Computed values

Calculations on Y₃ZrIr₄ in No. 123 with r2SCAN yield an ε2^inter(0.5 eV) of 111, an ε2^inter(0.75 eV) of 57, an ε2^inter(1 eV) of 40, an ε2^inter(1.25 eV) of 27, an ε2^inter(1.5 eV) of 20 and an ε2^inter(2 eV) of 12.

Calculations on In₂SiO₅ in No. 58 with r2SCAN yield an average net Bader charge per In atom of 2.01 e, an average net Bader charge per Si atom of 3.31 e and an average net Bader charge per O atom of -1.47 e.

With r2SCAN, we obtain for beta-Li₃AsO₄ an energy separation ΔE to the next valence band of 0.05 eV.

With r2SCAN, we obtain for Zr₃Fe in No. 12 a net magnetic moment μ of 0.0 Bohr magnetons per atom.

With r2SCAN, we obtain for VRh₄Zn₂Ga in No. 123 a PDOS(EF) of vanadium 3d orbitals per eV per atom of V of 0.80, a PDOS(EF) of rhodium 4d orbitals per eV per atom of Rh of 0.35, a PDOS(EF) of zinc 3d orbitals per eV per atom of Zn of 0.005, a PDOS(EF) of gallium 4s orbitals per eV per atom of Ga of 0.008 and a PDOS(EF) of gallium 4p orbitals per eV per atom of Ga of 0.082.

With r2SCAN, we obtain for Co₅Zn₄ in No. 139 a shortest Co–Zn bond length of 2.49 Å.

Calculations on Ca₅PtAu₄ in No. 123 with r2SCAN yield a σ_abs/V for a small spherical nanoparticle in water at λ = 400–700 nm of 36 μm²/μm³ and a σ_abs/V for a small spherical nanoparticle in water at λ = 700–1350 nm of 7.4 μm²/μm³.

Calculations on Fr₂KCrH₆ in No. 225 with r2SCAN yield a mean local plus induced spin moment per Cr atom of 3 μ_B.

With r2SCAN, we obtain for Hf₃AlB₄ in No. 47 an occupation n_5d per Hf atom of 3.1, a centre of gravity of the occupied Hf 5d states with respect to the Fermi energy of -3.60 eV, an occupation n_3p per Al atom of 2.1, a centre of gravity of the occupied Al 3p states with respect to the Fermi energy of -3.90 eV, an occupation n_2p per B atom of 2.5 and a centre of gravity of the occupied B 2p states with respect to the Fermi energy of -4.85 eV.

With r2SCAN+U, we obtain for MnTi₃Sb₂(PO₄)₆ in No. 1 a computed minimum vertical gap between the valence and conduction bands of 0.56 eV and a computed band gap in the presence of spin-orbit coupling of 0.56 eV.

Calculations on TlCeSiS₄ in No. 2 with r2SCAN+rVV10 yield a net magnetic moment μ of 0.0 Bohr magnetons per atom.

With r2SCAN+rVV10, we obtain for Dy₂GeBr₂ in No. 164 (remark: 4f levels left out) a computed minimum vertical gap between the valence and conduction bands of 0.63 eV.

Calculations on BaHfSe₃ in No. 15 with r2SCAN+rVV10 yield a CBM effective mass of 0.20 m0.

With r2SCAN+rVV10, we obtain for RbYbGaTe₃ in No. 63 an occupation n_4p per Rb atom of 6.0, a centre of gravity of the occupied Rb 4p states with respect to the Fermi energy of -12.35 eV, an occupation n_5d per Yb atom of 1.7, an occupation n_4f per Yb atom of 13.7, a centre of gravity of the occupied Yb 4f states with respect to the Fermi energy of -0.41 eV and an occupation n_4s per Ga atom of 1.2.

With r2SCAN, we obtain for MgIrF₆ in No. 149 an occupation n_5d per Ir atom of 6.4, an iridium 5d band centre (filled states only, valence band top at zero) of -3.22 eV, an occupation n_2p per F atom of 5.6 and a fluorine 2p band centre (filled states only, valence band top at zero) of -4.65 eV.

Calculations on Mg2ZrTaN4 in P2/m with r2SCAN yield an elastic stiffness constant C46 of -16.0 GPa.

Calculations on VNiRuIr in Pmmm with r2SCAN yield a G of 163 GPa, a modulus of elasticity in tension of 413 GPa, a lateral contraction ratio ν of 0.27, a density ρ of 13.1 g cm⁻³, an inverse volume compressibility of 296 GPa and a universal anisotropy of 0.64.

Calculations on MnTiO4 in P2/c with r2SCAN+U yield a B/G ratio of 1.90, a longitudinal sound velocity of 9.04 km/s, a transverse elastic wave velocity vt of 5.03 km/s, a mean sound velocity vm of 5.60 km/s, a Debye temperature θD of 781 K and a minimum lattice contribution to the thermal conductivity of 2.3 W m⁻¹ K⁻¹.

With r2SCAN, we obtain for VPd₅Zn₄ in No. 123 an average Bader volume per V atom of 11.1 Å3, an average Bader volume per Pd atom of 17.0 Å3 and an average Bader volume per Zn atom of 11.2 Å3.

Calculations on Nb₂RhPd in No. 123 with r2SCAN yield a R(450 nm) of 53 %, a R(550 nm) of 66 %, a R(633 nm) of 69 % and a R(650 nm) of 68 %.

Calculations on Rb₃SmDy₂Se₆ in No. 12 with r2SCAN+rVV10 yield a mh* (∥ a) of 0.52 m0, a b-axis hole effective mass of 0.52 m0 and a hole effective mass perpendicular to the ab plane of 3.4 m0.

With r2SCAN, we obtain for CaPd2O4 in I41/a an average Bader volume per Ca atom of 11.3 Å3, an average Bader volume per Pd atom of 13.2 Å3 and an average Bader volume per O atom of 11.8 Å3.

Calculations on Hf2NbC3 in Pnma with r2SCAN yield an average Bader volume per Hf atom of 10.8 Å3, an average Bader volume per Nb atom of 11.3 Å3 and an average Bader volume per C atom of 13.1 Å3.

With r2SCAN, we obtain for MnAlSi in No. 62 a mh* (∥ a) of 0.87 m0 and a b-axis hole effective mass of 0.89 m0.

With r2SCAN, we obtain for La₃Mg₄In₄ in No. 71 an elastic stiffness constant C44 of 32.6 GPa, an elastic stiffness constant C55 of 39.8 GPa and an elastic stiffness constant C66 of 52.2 GPa.

With r2SCAN, we obtain for LaAg₅ in No. 191 a PDOS(EF) of lanthanum 5d orbitals per eV per atom of La of 1.34, a PDOS(EF) of lanthanum 4f orbitals per eV per atom of La of 0.11 and a PDOS(EF) of silver 4d orbitals per eV per atom of Ag of 0.066.

With r2SCAN+rVV10, we obtain for C₁₄H₁₉NO in No. 5 an average Bader volume per C atom of 9.7 Å3, an average Bader volume per H atom of 6.4 Å3, an average Bader volume per O atom of 17.2 Å3 and an average Bader volume per N atom of 16.8 Å3.

With r2SCAN, we obtain for TiPd3Pt4 in I4/mmm a G of 75.3 GPa, a modulus of elasticity in tension of 203 GPa, a lateral contraction ratio ν of 0.35, a density ρ of 15.8 g cm⁻³, an inverse volume compressibility of 227 GPa and a universal anisotropy of 0.99.

With r2SCAN, we obtain for SrPd4Pt in Cmmm a V/N of 19 A^3/atom.

Calculations on TlPt₂S₃ in No. 164 with r2SCAN yield an incompressibility of 35 GPa.

Calculations on Rh₃Al in No. 194 with r2SCAN yield an ε2^inter(0.5 eV) of 111, an ε2^inter(0.75 eV) of 68, an ε2^inter(1 eV) of 64, an ε2^inter(1.25 eV) of 67, an ε2^inter(1.5 eV) of 42 and an ε2^inter(2 eV) of 31.

Calculations on Y₂Ir₃Zn in No. 166 with r2SCAN yield a spectral position of the reflectivity minimum of 570 nm and a reflectance R(λ_dip) of 51 %.